Calculated properties

compound, space group, case, method, remark, conduction-band effective mass [m0], lab value
AuGaS2, P4_2/m, -, mBJ, -, 1.51, -
C20H20S2, P-1, -, DFT-LDA, -, 2.79, -
C10H6Se2, P-1, -, r²SCAN+rVV10, -, 1.35, -
GaAl2P3, Cc, "+2% strain along the [100] axis, no transverse cell relaxation", EV93, -, 0.41, -
KIrS2, P-3m1, -, r²SCAN+D3(BJ), -, 0.45, -
Y4Hf3Ge3O18, Cm, -, r²SCAN+rVV10, doubtful, 0.66, -
BaSr2CaZr2Ti2O12, R3m, -, r²SCAN, -, 0.99, -
CsSrCaO6Br, R3, on the lattice of CsSrCaO6I, HSE, -, 0.74, -
GeSnSSe, Pmm2, -, rVV10, -, 0.24, -
Na4ZnSb2, R-3m, -, SOGGA, -, 0.15, -
LiInGeS4, I-4, -, HSE, -, 0.37, -
C12H16CdN2S8, C2/m, -, r²SCAN+D3(BJ), -, 1.74, -
In2CS, P-4m2, -, rVV10, -, 0.04, -
SrCaY4O8, F-43m, -0.8% biaxial strain parallel to (001), r²SCAN, -, 0.47, -
SiH3Br, Cmc21, -, r²SCAN+D3(BJ), -, 0.66, -
Mg2HgZnS4, Cm, on the lattice of Cd2HgZnS4, r²SCAN, -, 0.18, -
CaSbSe3, R-3, cell parameters taken from CaSbS3, N12, -, 0.57, -
Cs2InH5, P4/mmm, -, r²SCAN, -, 0.42, -
Zn3Ga3Si2TaO14, P321, on the lattice of Zn3Al3Si2TaO14, AK13, -, 0.44, -
Ta2MoO8, Cmm2, -, r²SCAN, doubtful, 2.77, -
PbHfS3, R3c, -0.8% biaxial strain in the (0001) plane, GLLB-SC, -, 0.46, -
LiAlSe2, I-42d, uniaxial strain ε = -2.4% along [100], HSE, -, 0.37, -
CdHgSi2P4, I-4, cell parameters taken from MgHgSi2P4, HSE, -, 0.41, -
Ga6AlInAs7Sb, Cm, uniaxial strain ε = -0.5% along [001], GGA-PBEsol, doubtful: the gap is so narrow that the bands may be inverted, 0.03, -
baddeleyite-type ScOF, -, +2% biaxial strain parallel to (001), r²SCAN, -, 2.72, -
RbLiAg2Se2, C2/m, -, HISS+SOC, -, 0.52, -
In2SnI4, C2/m, -, SG4, doubtful, 0.39, -
C6H14Se5, C2, at 3 GPa, GLLB-SC, -, 0.99, -
Ge2SnS2Te, P-3m1, -, TASK, doubtful, 0.12, -
InTe, C2/m, -, PBEsol+D3(BJ), -, 0.10, "InTe (tetragonal, I4/mcm): electron mass 0.09 m_e"
C16H22Br6F2As2Sn, P-1, -, HSE06+D3(BJ), -, 1.56, -
Ba5SrTi4O14, Amm2, under an applied pressure of 1.5 GPa, PBEsol+U, -, 0.67, -